Computed values

Ti3NbFe4 [P4/mmm]
functional: DFT-r2SCAN
stiffness matrix element C11: 209 GPa
stiffness matrix element C12: 63.3 GPa
stiffness matrix element C13: 57.4 GPa
stiffness matrix element C33: 222 GPa
stiffness matrix element C44: 55.2 GPa
stiffness matrix element C66: 56.5 GPa

LaTiO3 [R-3c]
functional: r2SCAN+U
stiffness matrix element C11: 319 GPa
stiffness matrix element C12: 153 GPa
stiffness matrix element C13: 107 GPa
stiffness matrix element C33: 262 GPa
stiffness matrix element C44: 49.5 GPa
stiffness matrix element C14: 1.9 GPa

Sr2Zn3In [Cm]
functional: DFT-r2SCAN
stiffness matrix element C11: 56.4 GPa
stiffness matrix element C12: 24.4 GPa
stiffness matrix element C13: 19.3 GPa
stiffness matrix element C22: 90.7 GPa
stiffness matrix element C23: 25.0 GPa
stiffness matrix element C33: 64.5 GPa

orthorhombic SrPtGa2 [Cmcm, orthorhombic]
functional: DFT-r2SCAN
stiffness matrix element C44: 38.8 GPa
stiffness matrix element C55: 19.8 GPa
stiffness matrix element C66: 33.5 GPa

monoclinic LiTl2PaS4 [P2/m, monoclinic]
functional: r2SCAN+rVV10
stiffness matrix element C46: 4.2 GPa

triclinic C12H9ClN2O4 [P-1, triclinic]
functional: r2SCAN+rVV10
stiffness matrix element C11: 30.6 GPa
stiffness matrix element C12: 11.9 GPa
stiffness matrix element C13: 12.7 GPa
stiffness matrix element C22: 18.1 GPa
stiffness matrix element C23: 12.4 GPa
stiffness matrix element C33: 29.6 GPa

triclinic FeH10C8O12 [P-1, triclinic]
functional: r2SCAN+U+rVV10
stiffness matrix element C45: -4.8 GPa
stiffness matrix element C46: -1.4 GPa
stiffness matrix element C56: 5.2 GPa

tetragonal Ti4CBi2 [I4/mmm, tetragonal]
functional: DFT-r2SCAN
stiffness matrix element C11: 155 GPa
stiffness matrix element C12: 71.0 GPa
stiffness matrix element C13: 28.6 GPa
stiffness matrix element C33: 192 GPa
stiffness matrix element C44: 25.0 GPa
stiffness matrix element C66: 45.5 GPa

Th2B2C3 [Pnnm]
functional: DFT-r2SCAN
stiffness matrix element C11: 296 GPa
stiffness matrix element C12: 116 GPa
stiffness matrix element C13: 109 GPa
stiffness matrix element C22: 384 GPa
stiffness matrix element C23: 60.2 GPa
stiffness matrix element C33: 254 GPa

rhombohedral Co2GeO4 [R-3m, rhombohedral]
functional: r2SCAN+U
stiffness matrix element C11: 300 GPa
stiffness matrix element C12: 145 GPa
stiffness matrix element C13: 140 GPa
stiffness matrix element C33: 311 GPa
stiffness matrix element C44: 74.8 GPa
stiffness matrix element C14: 8.9 GPa

NdMg [Pm-3m]
functional: DFT-r2SCAN
stiffness matrix element C11: 52.7 GPa
stiffness matrix element C12: 31.6 GPa
stiffness matrix element C44: 39.6 GPa

Ti3RhPtIn3 [P-6]
functional: DFT-r2SCAN
stiffness matrix element C11: 217 GPa
stiffness matrix element C12: 104 GPa
stiffness matrix element C13: 92.7 GPa
stiffness matrix element C33: 194 GPa
stiffness matrix element C44: 66.1 GPa

trigonal CsAgSnF6 [P312, trigonal]
functional: DFT-r2SCAN
stiffness matrix element C11: 37.4 GPa
stiffness matrix element C12: 31.3 GPa
stiffness matrix element C13: 15.7 GPa
stiffness matrix element C33: 21.3 GPa
stiffness matrix element C44: 10.1 GPa
stiffness matrix element C15: -3.4 GPa

orthorhombic MoCrAs2 [Pmc2_1, orthorhombic]
functional: DFT-r2SCAN
stiffness matrix element C11: 169 GPa
stiffness matrix element C12: 60.7 GPa
stiffness matrix element C13: 76.6 GPa
stiffness matrix element C22: 202 GPa
stiffness matrix element C23: 77.5 GPa
stiffness matrix element C33: 198 GPa

MgZn2Ga8 [C2/m]
functional: DFT-r2SCAN
stiffness matrix element C11: 65.4 GPa
stiffness matrix element C12: 49.3 GPa
stiffness matrix element C13: 48.5 GPa
stiffness matrix element C22: 93.6 GPa
stiffness matrix element C23: 48.6 GPa
stiffness matrix element C33: 59.2 GPa

monoclinic C6H4BrNO [P2_1/c, monoclinic]
functional: r2SCAN+rVV10
stiffness matrix element C11: 38.2 GPa
stiffness matrix element C12: 7.8 GPa
stiffness matrix element C13: 6.9 GPa
stiffness matrix element C22: 35.4 GPa
stiffness matrix element C23: 1.1 GPa
stiffness matrix element C33: 17.9 GPa